First-principles data

HfO₂/Ge(001) interface with a nearby oxygen vacancy (1.1 Å into the amorphous HfO2 from interface 2, the lower (001) face of Ge against HfO2, at a site bonded to 1 Ge + 1 Hf) was studied in r2SCAN (remark: one site in one model; shallow levels aren't counted; includes a wider rearrangement of the stack; a nearby site is lower; a lower state of another sort isn't counted), where its equilibrium charge state for any Fermi level position in the Ge gap equals 0.00 e. Within PBEsol ΔSCF on r2SCAN+rVV10 geometries, a C atom (in C4H12NO3Si; bonded to 2 H, N and C) of the adsorbed product of the step O-SiH2(NEt2)* + O3 → O-SiH2(NEtCHMe-OOOH)* (earlier: SiH2(NEt2)2 binds at O-H and loses NEt2 as HNEt2) on α-cristobalite SiO₂(101) with 4.9 Q³ silanols/nm² (coverage 0.61 per nm²) (remark: its lab check passed, but had no case like this; the product may have lower forms) is found to have a C 1s binding energy (referenced to the vacuum level of the adsorbate-free surface, calibrated to one measured line) of 291.39 eV. A complex of a hydrogen interstitial and selenium-site chlorine in 2H-tungsten diselenide (space group P6₃/mmc, no. 194) (2H polytype, at the measured lattice, charge 0, Cs symmetry) was studied in RPBE, where its H-W bond distance at the defect site equals 1.631 Å and its Cl-H bond distance at the defect site equals 1.908 Å. interstitial C at the coincidence interface of C54 TiSi2(001) with N-terminated wurtzite AlN(000-1) (most stable site, one solute atom per 0.79 nm², matched at 4:9 surface cells, rotated by 0.1°, AlN strained by 2.5% and 1.9%, with a the shortest axis and c the longest) was studied in r2SCAN (remark: an idealized interface, with no sites tried inside the AlN), where its distance from the C solute to the nearest Si atom equals 1.96 Å, its distance from the C solute to the nearest Ti atom equals 2.59 Å, its Bader partial charge of the C impurity atom equals -2.55 e and its V_Vor(C solute) equals 11.3 Å3. Within DD-r2SCAN, hafnium-site rhodium in HZO (space group Pc, no. 7) (net spin 1 μB at charge -4 and 0 μB at charge -5, in a metastable form at charge -4) (remark: it has rearranged away from the named sites; one charge is never the lowest (negative U)) is found to have an offset ΔQ of the potential energy curve minima for charge states -4 and -5 of 3.43 amu^½ Å and a largest single-atom relaxation between charge states -4 and -5 of 0.27 Å. Within PBE0-D3(BJ)/SMD//B3LYP-D4, the acid hydrolysis of the Si-O bond in the silicon oxynitride cluster model Si(OH)₃-OSi(NH₂)₃ by aqueous H₃O⁺ (3 further explicit waters, etchant at 1 mol/L, associative path) (remark: this method missed its lab check) is found to have a Gibbs energy change ΔG for forming the prereaction complex from the separated reactants at 25 °C of -30.5 kJ/mol, a free energy of activation from the separated reactants to the first transition state at 25 °C (Si–O bond formation with 2 hydrogen transfers) of 41.6 kJ/mol, a Gibbs free energy of the intermediate (adduct) relative to the separated reactants at 25 °C of 29.4 kJ/mol, a relative free energy of TS2 at 25 °C (Si-O cleavage, separated reactants taken as zero) of 73.4 kJ/mol and a Gibbs free energy of the product complex relative to the separated reactants at 25 °C of -9.8 kJ/mol. Within harmonic transition-state theory on rev-vdW-DF2, SiH₂Cl₂* dissociation into SiHCl₂* and H* on Si-terminated Mo₃Si(110) with 8.9 preadsorbed Cl atoms per nm² (1.35 nm² cell) (remark: this method missed its lab check on clean surfaces' barriers; the barrier may be too low, as DFT didn't follow the whole path) is found to have a log10 of the reactive sticking coefficient at 300 °C, neglecting site blocking by the layer of -19.4. Within PBEsol on HSE06 geometries, a complex of a hydrogen interstitial and arsenic-site nitrogen in zinc-blende gallium arsenide (space group F4̄3m, no. 216) (charge 0, spin 1/2, about C3v symmetry, nucleus: As with 4 Ga at 2.45 to 2.48 Å, 8.4 Å from the atom with the most spin, mean of 6 alike) is found to have a ⁷⁵As NQCC of 11.1 MHz and a local spin population from Voronoi analysis of 0.002 electrons. a Ga vacancy near the interface of SiO₂ on polar GaN (3.9 Å into the GaN from interface 2, the N face, (000-1), of GaN against SiO2, at a site bonded to 4 N) was studied in HSE06 (remark: one site in one model), where its M_tot (spin) for charge state -1 equals 2 μB, its closest N–N distance across the vacancy at charge -1 equals 3.45 Å and its Hirshfeld spin on the main spin-bearing atom, N, q = -1 equals 0.76 μB. the reaction MoO2(acac)2* + H* → MoO2(acac)* + Hacac* on Mo(321) (Hacac: acetylacetone (enol), acac: acetylacetonate) was studied in r2SCAN+rVV10//rev-vdW-DF2 (remark: this method puts whole depositions too far uphill), where its ΔE_rxn (species adsorbed separately) equals -0.79 eV. Within PBEsol on HSE06 geometries, N on O's site next to interstitial H in theta-Al2O3 (space group C2/m) (charge -1, spin 1/2, on the O site with 3 Al at a mean 1.83 Å, about Cs symmetry, nucleus: Al with 6 O at 1.82 to 2.01 Å, 4.1 Å from the atom with the most spin, mean of 2 alike) (remark: this charge is never the stable one) is found to have a ²⁷Al CQ of -3.61 MHz and a local spin population from Voronoi analysis of 0.008 electrons. A neutral Zn atom on In's site in InSb(110) clean surface (1.80 nm² cell) was studied in RPBE//r2SCAN+rVV10 (remark: r2SCAN+rVV10 missed its lab check), where its E(top layer) − E(layer 6) equals 0.19 eV, its E_seg (layer 6 → layer 2), negative if favorable equals 0.12 eV, its segregation energy from the 6th to the 3rd atomic layer, negative if favorable equals 0.03 eV and its segregation energy from layer 6 to layer 4, negative if favorable equals 0.01 eV. Within r2SCAN+rVV10, rock salt ZnO with Na on 4.17% of the cation sites and B on 4.17% of the cation sites (stress-free, one quasi-random Zn44Na2B2O48 cell) is found to have an O effective coordination number of 5.1 and an average bond length of O of 2.023 Å. Within HSE06 on r2SCAN geometries, a Zn atom (bonded to 3 O; to 4 O without the defect; 2.29 Å from the defect) at an O vacancy holding two H (charge 0; as two H on metals; the missing O was bonded to 4 Zn; nearest metals Zn at 1.7 Å, Zn at 2.0 Å, Zn at 2.5 Å, Zn at 3.1 Å and Zn at 3.4 Å) in a-InZnO (In:Zn = 1:3) (remark: such values missed their lab check; a learned potential made the glass; includes a lasting rearrangement of the glass; the sign means little, as η is near 1) is found to have a ⁶⁷Zn NQCC (C_Q) of 48.0 MHz. Within DD-PBE0 on HSE06 geometries, Ca on Ga's site next to Si on Ga's site in wurtzite GaN (space group P63mc) (charge +1, spin 1/2, about C1 symmetry, nucleus: N with 3 Ga at 1.96 to 1.98 Å and 1 Ca at 2.26 Å, with the most spin) is found to have an a_iso(¹⁴N) of 25.3 MHz, a nitrogen-14 anisotropic hyperfine parameter (A∥ − a)/2 of 34.2 MHz, a ¹⁴N nuclear quadrupole coupling constant of 3.64 MHz and a local spin population from Voronoi analysis of 0.722 electrons. S incorporated interstitially just under the mixed Si–Ti termination of Ti₅Si₃(0001) (2.1 S atoms/nm², most stable site 2.15 to 4.3 Å deep) was studied in rev-vdW-DF2, where its lowest of the three S normal-mode frequencies in a rigid host equals 368 cm^-1, its second lowest of the three S normal-mode frequencies in a rigid host equals 369 cm^-1 and its frequency ν of the stiffest of the three localized S modes with the host held fixed equals 372 cm^-1.